Al3 Mn4 Ta1 (P4/mmm), (110) surface, 6.3 Å slab
functional: r²SCAN
total magnetic moment per atom: 1.48 μB per atom

Ba1 O6 Pt1 Te1 (P312)
functional: r²SCAN
remark: doubtful
reciprocal of the direction-averaged inverse hole effective mass: 3.966 m0

I2 O1 Ta1 (C2/m), 2D sheet, 1L
functional: HISS
theoretical direct band gap: 2.449 eV

Ge3 S1 Sn2 Te4 (Cm), Bi_Ge (6-fold site), 1 of 9 replaced
functional: HSE06
theoretical widest band gap in the vicinity of the Fermi level: 0.493 eV
theoretical gap between the highest occupied and lowest unoccupied levels: 0.000 eV

rocksaline MgMoN2, Cd_Mg, 1 of 8 replaced
functional: r²SCAN
remark: doubtful
substitution energy E_sub: 4.24 eV

Ge1 S2 Sc3, (001)-oriented film, ~11 Å slab cut parallel to {110} of the cubic parent structure, with Ga occupying the outermost Sc sites
functional: TM
average DOS within approximately ±0.2 eV of the Fermi level: 0.345 states/eV per atom

Cu1 O3 Si1 (Pmma), Bi_Si, 1 of 6 replaced
functional: DD-r²SCANH
remark: not the ground state
theoretical gap between the highest occupied and lowest unoccupied levels: 2.583 eV
total spin magnetic moment of the cell: 5 μ_B
maximum site-projected spin moment: 0.813 μ_B

Sn2SeSTe2 (Pm)
functional: vdW-DF3-opt2
average DOS within approximately ±0.4 eV of the Fermi level: 0.295 states/eV per atom

Ag1 Ga1 Te2 (R3m), S_Te (next to 1 Ag and 3 Ga), 1 of 14 replaced
functional: LDA
average DOS within approximately ±0.4 eV of the Fermi level: 0.290 states/eV per atom

Ag1 Se4 Si1 Sn1 (C2)
functional: PBEsol
unit-cell edge length a: 8.658 Å
cell parameter along the b axis: 10.38 Å
c-axis lattice parameter: 6.129 Å
volumetric mass density: 4.856 g/cm³
avg. NN distance r_NN: 2.395 Å
avg. distance from Si to its 4 NNs: 2.285 Å

Ge1 Mg2 (P-62m), (10-10) surface, 18.5 Å slab
functional: r²SCAN
average DOS within approximately ±0.2 eV of the Fermi level: 0.172 states/eV per atom

Bi1 Br6 In1 Tl2 (R3)
functional: HSE06+SOC
theoretical widest band gap in the vicinity of the Fermi level: 1.442 eV
theoretical gap between the highest occupied and lowest unoccupied levels: 1.442 eV

Co2Sn13 (P-1), Pb substituting for Sn (site 1 of 7), 1 in 26
functional: r²SCAN+SOC
average DOS within approximately ±0.4 eV of the Fermi level: 0.401 states/eV per atom

K1 S2 Sc1 (R-3m), P_S, 1 of 14 replaced
functional: r²SCAN+D3(BJ)-ATM
total spin magnetic moment of the cell: 1 μ_B
maximum site-projected spin moment: 0.491 μ_B

Cl2 Co3 O10 Se4 (C2/m), neutral V_O (site 2 of 3), 38 atoms per supercell
functional: r²SCAN
remark: doubtful
theoretical widest band gap in the vicinity of the Fermi level: 0.905 eV
theoretical gap between the highest occupied and lowest unoccupied levels: 0.905 eV

I6 K2 Na1 Y1 (R3), S_I (site 2 of 2), 1 of 18 replaced
functional: r²SCAN+rVV10
total spin magnetic moment of the cell: 1 μ_B
maximum site-projected spin moment: 0.641 μ_B